DFT results

Compound, Space group, System, Theory, Remark, Result
RbNaCdO2, C2/m, -, mBJ, -, calculated smallest direct gap 3.084 eV
B2BrI5, Pm, at 8 GPa, r2SCAN+D3(BJ), without LO-TO splitting, top optical phonon 774 cm⁻¹
Ca2Cu2SiGe, P-6m2, -, HSE12+SOC, doubtful: it relaxed to a cell whose proportions differ from the given one's by over 8%, lowest optical phonon at the zone centre (negative if imaginary) 76.75 cm⁻¹
LaMg6Al2, P4/mmm, -, PET-MAD-S 1.6 (machine-learned potential), -, elastic constant C44 34.76 GPa; Poisson's ratio (Hill average) 0.289; longitudinal speed of sound in a polycrystal 5.494 km/s; transverse speed of sound in a polycrystal 2.993 km/s; elastic Debye temperature 347.4 K
YbHgSn, P63mc, (0001) plane strained biaxially by -1%, DFT (r2SCAN), -, lattice constant a 4.775 Å; lattice constant c 7.728 Å; density 10.71 g/cm³; mean distance to the nearest neighbour 2.942 Å; shortest distance from Sn to its first shell of neighbours 2.862 Å; longest distance from Sn to its first shell of neighbours 3.522 Å
NbWSiC3, P3m1, "(10-10) plane strained biaxially by +1.6%, remaining dimensions unchanged", PET-OMat-S (machine-learned potential), -, "energy relative to the unstrained cell 9.767 meV/atom; mean in-plane stress, positive in tension 7.455 GPa"
Ta2HfNbC2, P-1, -, DFT (PBEsol), -, volume 14.1 Å³ per atom
Sr3PbO4, I4mm, -, hybrid DFT (HSE06), doubtful: it includes the strain energy of another functional's geometry, energy of formation -2.15 eV per atom